Simulation summary

tetragonal ReV4Si3 [I4/mcm] by r2SCAN → shear modulus 117 GPa, Young's modulus 300 GPa
tangeite (CaCuVO5H), temperature: 300 by r2SCAN → share of the heat-carrying phonons' scattering that is by four-phonon collisions at 300 K by the Boltzmann equation in r2SCAN 12.4 %, free path beyond which half of the heat is carried at 300 K by the Boltzmann equation in r2SCAN 14.2 nm
cubic Mo3Li3Na4O12Cl [P-43n] by r2SCAN → bulk modulus 33 GPa
monoclinic Cs2HfO2F4 [C2] by r2SCAN+rVV10 → density 5.19 g/cm³, energy above competing phases 146 meV/atom, cohesive energy 4.98 eV/atom
Ti2WO6 [P-31m] by r2SCAN+U → net magnetic moment 0.22 μB per atom
layered monoclinic GeS2 by TASK → theoretical excess of the least direct gap over the band gap in TASK 0.00 eV
cubic MgNa6Cl8(311) surface [Fm-3m] by r2SCAN → surface energy 0.37 J/m²
MoTc6Ni [P-6m2] by PBEsol → net magnetic moment 0.00 μB per atom
hexagonal Mn2Ge [P-62m], transition: Curie by r2SCAN disordered spins → mean-field Curie temperature from disordered spins 805 K
V3BC2 [Cmcm] by r2SCAN → density 5.76 g/cm³, energy above competing phases 46 meV/atom, cohesive energy 6.57 eV/atom, states at Fermi level 0.46 per eV per atom
wurtzite ZnO(11-20) surface [P63mc] by r2SCAN → surface energy 1.17 J/m²
cubic Bi2O3F [Pn-3m] by G0W0@r2SCAN → narrowing of the bands at the Fermi level by G0W0 from r2SCAN 4 %, occupied bandwidth by G0W0 from r2SCAN 11.16 eV, quasiparticle weight Z at the Fermi level by G0W0 from r2SCAN 0.56
rhombohedral NiMnB2O6 [R-3], temperature: 300 by r2SCAN+U (remark: without scattering by spins) → lattice thermal conductivity in its best direction at 300 K by the Boltzmann equation in r2SCAN+U 26.50 W/(m K), mean lattice thermal conductivity with one isotope of each element at 300 K by the Boltzmann equation in r2SCAN+U 24.48 W/(m K), lattice thermal conductivity along a at 300 K by the Boltzmann equation in r2SCAN+U 26.50 W/(m K), lattice thermal conductivity along b at 300 K by the Boltzmann equation in r2SCAN+U 26.50 W/(m K), lattice thermal conductivity along c at 300 K by the Boltzmann equation in r2SCAN+U 18.76 W/(m K)
orthorhombic Al5Sb3Te3(121) surface [Pmm2] by r2SCAN+rVV10 → surface energy 0.68 J/m²
rhombohedral WGa2N4 [R-3] by r2SCAN → formation energy -0.48 eV per atom
tetragonal Si7S4 [I-42m] by r2SCAN → formation energy -0.33 eV per atom